With SevenNet-0 (machine-learned potential), we obtain for AgAu2In (I-4m2) a G_VRH of 4.37 GPa, a Hill Young's modulus E_H of 12.94 GPa, a C11 of 114.5 GPa, a C12 of 102.7 GPa, a C13 of 92.68 GPa and a C33 of 111.5 GPa.
Calculations on CSe (Pnma) (pressurized to 0.5 GPa) with r2SCAN+D3(BJ) (remark: without LO-TO splitting) yield a highest phonon wavenumber at q = 0 (without LO–TO splitting) of 1057 cm^-1.
With HSE12s, we obtain for Au2GaLaZn (I-4m2) (constrained to the SrAu2ZnGa lattice) a theoretical band gap of 0.0 eV.
Calculations on LiBa2CuAs2 (P-6m2) (on the lattice of LiBa2CuSb2) with r2SCAN meta-GGA yield an average nearest-neighbor distance of 3.020 Å and a ⟨d⟩ from the As site to its 3 NNs of 2.734 Å.
Calculations on At2Br3Cl3IRb3 (Cm) with DFT (PBEsol) (remark: doubtful) yield a harmonic average of the effective mass of holes over crystal directions of 1.193 m_0.
Calculations on CGaW2 (R3m) (ε_biax = -1.2% in the (0001) plane) with rMS-RPBEl yield a density of electronic states g(E) within roughly 0.2 eV on either side of the Fermi level of 0.612 states/eV per atom, a ⟨v_F⟩ of 4.056 10⁵ m/s, an E_strain of 1.837 meV/atom and a mean in-plane normal stress in the tension-positive convention of -1.364 GPa.
Calculations on GaIrS (Pmn21) with MACE-MPA-0 (machine-learned potential) yield a formation energy per atom of -0.3 eV/atom.
With r2SCAN meta-GGA, we obtain for PRbZn (P-6m2) a volume of 26 Å³/atom.
With DFT (PBEsol), we obtain for As2BePPb2SbZn (P1) a v_L (polycrystal) of 3.764 km/s, an aggregate shear-wave velocity V_S of 2.052 km/s and a Debye temperature from elastic constants of 232.3 K.
With OFR2, we obtain for NbTiZn6Zr4 (I4/mmm) (remark: doubtful: it includes the strain energy of another functional's geometry) a formation energy per atom of -0.2 eV/atom.
With PET-OMat-S (machine-learned potential), we obtain for TiTaNbC3 (P-3m1) a volume of 11 Å³/atom.
Calculations on Sb2SnSrZn (Cmc21) with PET-MAD-S 1.6 (machine-learned potential) yield a bulk modulus K of 39 GPa.